Crystal	Symmetry	Case	Functional	Remark	Result
amorphous Ga-Zn-O with Ga:Zn = 1:5	-	O atom (bonded to 4 Zn; 3.28 Å from the defect) at interstitial H (charge -1; as H on metal; nearest metals Zn at 1.7 Å, Ga at 1.8 Å, Zn at 2.2 Å, Zn at 3.0 Å and Zn at 3.1 Å)	HSE06 on r2SCAN geometries	such values missed their lab check; a learned potential made the glass; usually not the lowest form at this charge; the sign means little, as η is near 1	oxygen-17 quadrupolar coupling C_Q 2.11 MHz
amorphous 3:1:1 indium-gallium-zinc oxide	-	O atom (bonded to 2 In and 1 Ga; to 3 In and 1 Ga without the defect; 3.05 Å from the defect) at an O vacancy holding two H (charge +2; as one H on metal and a hydroxyl; the missing O was bonded to 1 In and 2 Ga; nearest metals Ga at 1.9 Å, Ga at 2.2 Å, In at 2.8 Å, In at 3.4 Å and In at 3.5 Å)	HSE06 on r2SCAN geometries	such values missed their lab check; a learned potential made the glass	oxygen-17 quadrupolar coupling C_Q 3.89 MHz
N diffusion along the coincidence interface of Rh(111) with N-terminated TiN(111)	-	matched at 16:13 surface cells, rotated by 13.9°, TiN strained by -0.4% and -0.4%	r²SCAN	this method missed its lab check; an idealized interface	activation energy for migration of interstitial N along [-101] 1.13 eV; activation energy for migration of interstitial N along [1-21] 1.13 eV
C-doped InAlP2 (P4̅m2), 1.56% C_P, 3.4×10²⁰ cm⁻³	-	ordered alloy, periodic dopants in charge state q = 0, undoped lattice parameters from r2SCAN, w/o SOC	r²SCAN	not checked against measurements	valence band maximum relative to the Fermi level in the undoped crystal with the same hole density and a uniform neutralising background 0.151 eV
reaction Al(N(CH3)2)(MeCp)* → Al(MeCp)* + N(CH3)2* on Al-terminated D023-ZrAl3(110)	-	-	RPBE//rev-vdW-DF2	this method puts whole depositions too far uphill	surface reaction energy ΔE, each adsorbate in its own cell -0.36 eV
α-Al2O3	R-3c	Ca on Al's site next to Cl on O's site, charge +2, spin 1, about C1 symmetry, nucleus: Cl with 3 Al at 2.14 to 2.25 Å and 1 Ca at 2.50 Å, part of the defect, 6.03 Å from the atom with the most spin	HSE	the isotropic part lacks core polarization; in a test radical the isotropic part was over 25% off the all-electron value	³⁵Cl principal hyperfine coupling constant of smallest magnitude 0.00 MHz; chlorine-35 hyperfine interaction principal value of second-largest magnitude -0.28 MHz; largest-magnitude principal value of the ³⁵Cl hyperfine tensor 2.49 MHz
amorphous 1:3:6 indium-gallium-zinc oxide	-	O atom (bonded to 1 Ga and 2 Zn; 3.39 Å from the defect) at interstitial H (charge -1; as a hydroxyl; nearest metals Zn at 2.4 Å, Ga at 2.4 Å, Ga at 2.6 Å, Ga at 2.8 Å and Zn at 3.1 Å)	r²SCAN	such values missed their lab check; a learned potential made the glass; metals trap two of the electrons, and in HSE06 such forms are almost never as stable as charge +1	oxygen-17 quadrupolar coupling C_Q 3.86 MHz; EFG tensor asymmetry 0.55
(2×2) adatom and rest-atom reconstruction of bare Si(111)	-	C atom (in CH3AlCl; bonded to 3 H and Al) of reacted AlMe2Cl (split into CH3AlCl (on Si) and CH3 (on Si)), surface coverage 0.65 nm⁻²	r2SCAN+rVV10	the real surface's full reconstruction is left out; other products may be lower	length of the C–H bond 1.09 Å; length of the C–Al bond 1.95 Å; perpendicular height above the outermost heavy atom of the adsorbate-free substrate 2.6 Å
adsorbate-free RuAl(110)	-	ordered monolayer of the carboxylic acid C7H6O2 (R-COOH → RCOO* + ½ H2, R = phenyl), 3.19 molecules per square nanometre, with 2 in the computational cell	rev-vdW-DF2	this kind of calculation missed its lab check; r2SCAN+rVV10's magnetism here may be an artefact; a carboxylate has bent over, and binds through its carbon too; a ring has leant over, and binds through its carbons	ML thickness (top atom of uncoated substrate to top atom of film, leaving out H) 4.9 Å
zinc selenide	-	point defect Mn_Zn, dopant-favourable growth limit, (Δμ_Mn, Δμ_Zn) = (-1.87, -1.55) eV with respect to the elements	r2SCAN with HSE06 band edges	not checked against measurements	formation energy (charge 0, Fermi level at VBM) 0.11 eV; E_form (EF at midgap) 0.11 eV
amorphous 1:2:1 indium-gallium-zinc oxide	-	O atom (bonded to 2 Ga and 1 Zn; to 2 Ga and 2 Zn without the defect; 2.85 Å from the defect) at interstitial H (charge -1; as a hydroxyl; nearest metals Zn at 2.3 Å, Zn at 2.4 Å, Ga at 2.6 Å, Zn at 2.8 Å and Ga at 3.1 Å)	HSE06 on r2SCAN geometries	such values missed their lab check; a learned potential made the glass; metals trap two of the electrons, and in HSE06 such forms are almost never as stable as charge +1	oxygen-17 quadrupolar coupling C_Q 5.47 MHz
gas-phase dissociative electron attachment e⁻ + TeH(OtBu) → TeH + OtBu⁻	-	-	B2GP-PLYP-D3(BJ)//ωB97X-D3(BJ)	not checked against measurements	thermodynamic threshold (T = 0 K) 0.30 eV